Simulation summary

crystal & system & method & remark & mean lateral stress σ_lat at the normal-stress peak, tension positive [GPa] & shear traction on the boundary plane at the peak normal stress [GPa] \\
\hline
fcc Cu Σ5(210)[001] STGB (Ta on a host site at the boundary) & uniaxial tensile strain along the GB normal at 0 K with fixed transverse dimensions, one tantalum atom per 0.14 nm² of GB, bicrystal of 30 sites, 3.6 Å wide at its narrowest, 12 Å between GBs & r2SCAN & - & 17.0 & 0.0 \\
(30-31)[1-210] symmetric tilt grain boundary in hcp Ru & 0 K tensile test along the GB normal without lateral cell relaxation, 450 eV cutoff, 60-site bicrystal with a minimum width of 2.7 Å and a boundary every 12 Å & r2SCAN & a lower structure of the boundary may exist; the cell's two boundaries interact & 15.8 & 0.0 \\